Calculated properties

When AgAl3As2Te2 (space group P-4m2) is calculated with r2SCAN meta-GGA, the computed Eg (direct) is 1.31 eV.
We ran an independent-particle absorption spectrum (r2SCAN, shifted to HSE06's gap) on Zn8Te7Se (space group F-43m) and found that its photon energy at which the absorption coefficient reaches 1 μm⁻¹ is 1.95 eV, its static birefringence Δn (IPA) is 0.000, its variation of the optical absorption onset with polarisation is 0.00 eV, its n(0) (IPA) is 2.69, its ion-clamped dielectric constant within the independent-particle approximation (IPA) is 7.26 and its maximum theoretical power conversion efficiency (PCE) of a solar absorber layer 100 nm thick is 8.8 %.
We ran r2SCAN+D4 on ScSe5 (space group Cmcm) and found that its calculated density is 4.69 g/cm³, its E_hull (compound itself excluded from the hull) is 130 meV per atom and its density of states at the Fermi level is 0.22 per eV per atom.
We ran r2SCAN meta-GGA on Heusler Fe2VSi and found that its maximum atomic magnetic moment μ_max is 1.45 μ_B, its saturation magnetic polarisation Js is 0.00 T and its magnitude of the spin polarization at the Fermi level is 0.00 %.